{"formula": "Ca1 Fe2 P1 Si1", "sg": "I4mm", "xc": "r2SCAN", "net magnetization [T]": 0.76, "electron spin polarisation at ε_F [%]": 53}
{"formula": "Ba1 Co1 Li2 O4", "sg": "I4̄2m", "xc": "r2SCAN+U", "net magnetization [T]": 0.56}
{"formula": "CuMg7O8", "sg": "P4/mmm", "xc": "r2SCAN", "net magnetization [T]": 0.078, "electron spin polarisation at ε_F [%]": -83}
{"formula": "europium triperchlorate (Eu(ClO₄)₃)", "sg": "P6₃/m", "xc": "r2SCAN", "net magnetization [T]": 0.32}
{"formula": "Ba8PtP2", "sg": "C2/m", "xc": "r2SCAN", "net magnetization [T]": 0.044, "electron spin polarisation at ε_F [%]": 47}
{"formula": "Co1 Ir5 V4", "sg": "P4/mmm", "xc": "r2SCAN", "net magnetization [T]": 0.22, "electron spin polarisation at ε_F [%]": -1}
{"formula": "As1 Ge1 La4 N1", "sg": "Cmcm", "xc": "r2SCAN+rVV10", "net magnetization [T]": 0.069, "electron spin polarisation at ε_F [%]": 27}
{"formula": "Ga1 Np1 O1", "sg": "Pmmn", "xc": "r2SCAN", "net magnetization [T]": 0.95, "electron spin polarisation at ε_F [%]": 33}